A surface Co atom (bonded to H and 9 Co; level with the adsorbate-free surface's top heavy atom; one of 3 alike) beside reacted EtSH (split into C2H5S (on Co) and H (on Co)) on Co(0001) (clean surface) (coverage 1.19 × 10¹⁴ cm⁻²) was studied in PBEsol ΔSCF on r²SCAN+rVV10 geometries (remark: its lab check passed, but had no case like this; its calibration, in a metal, may not carry over; other products may be lower; about the mean of a spin-split line), where its Co 2p3/2 BE (vs. E_F, one-point calibration to experiment) equals 778.18 eV.